Calculated properties

r2SCAN+rVV10 gives GdPoAt (Pmmn) a sizes of spin moments (with spin-orbit coupling, Gd) of 7.01 μB.